First-principles data

- Ca2W3O8 in Cm: r²SCAN Kurtz–Perry effective second-harmonic generation coefficient d$_{KP}$ 15.3 pm/V, maximum SHG coefficient d for parallel pump and harmonic polarizations 26.4 pm/V, nonlinear optical Miller delta δ$_{M}$ 0.147 pm/V
- KP in P2$_{1}$2$_{1}$2$_{1}$, no. 19, calculated at 300 K: r2SCAN+rVV10 phononic part of the thermal conductivity for heat flow along the crystallographic a axis 1.7 W m⁻¹ K⁻¹, b-direction phonon thermal conductivity k$_{ph}$ 0.88 W m⁻¹ K⁻¹, κ$_{L}$,c 0.89 W m⁻¹ K⁻¹
- TbS in Fm$\bar{3}$m, no. 225: r²SCAN (remark: without LO-TO splitting) highest optical phonon frequency at Γ 277 cm-1
- La$_{3}$AuGeS$_{7}$ in P6$_{3}$, no. 173: r²SCAN refractive index for light polarized perpendicular to the c axis 2.649, refractive index for polarisation parallel to the c-axis 2.630
- Ta$_{2}$NiSe$_{7}$ in C2/m, no. 12, valence-band holes: r2SCAN with spin–orbit coupling (remark: The undoped crystal's own electrons and holes change the coefficient by 10 μV/K or more up to 10²⁰ per cm³ at 300 K, up to 10²¹ at 600 K and up to 10²¹ at 900 K, and the second set's often at heavier doping and lower temperature too. Those values, of which some even have their sign reversed, hang on the overlap, and on giving electrons and holes the same relaxation time. r2SCAN can close a real gap. HSE06 gives these bands no gap) thermopower at 600 K for a doping level of 1e+18 cm⁻³ 1 μV K⁻¹, thermopower at 600 K for a doping level of 1e+19 cm⁻³ 1 μV K⁻¹, thermopower at 600 K for a doping level of 1e+20 cm⁻³ 6 μV K⁻¹, thermopower at 600 K for a doping level of 1e+21 cm⁻³ 42 μV K⁻¹
- Sr(AsF$_{6}$)F in P$\bar{1}$, no. 2, valence-band holes: r2SCAN with spin–orbit coupling thermopower at 300 K for a doping level of 1e+18 cm⁻³ 704 μV K⁻¹, thermopower at 300 K for a doping level of 1e+19 cm⁻³ 505 μV K⁻¹, thermopower at 300 K for a doping level of 1e+20 cm⁻³ 305 μV K⁻¹, thermopower at 300 K for a doping level of 1e+21 cm⁻³ 89 μV K⁻¹
- Mn3Cr3O8 in C2/m: r2SCAN+U and HSE06 low-frequency dielectric constant 9.9
- Rb$_{2}$S$_{3}$ in Cmc2$_{1}$, no. 36, calculated at 300 K: r2SCAN+rVV10 frequency below which phonons contribute 50% of κ$_{L}$ 31 cm-1, frequency below which phonons contribute 90% of κ$_{L}$ 68 cm-1